Computed values

Formula & Space group & Theory & Absorption of a small sphere in water (400 to 700 nm) [μm²/μm³] & Absorption of a small sphere in water (700 to 1350 nm) [μm²/μm³] \\
\hline
orthorhombic intermetallic Sc₄ZrIn & #47 & DFT (r2SCAN) & 19 & 5.3 \\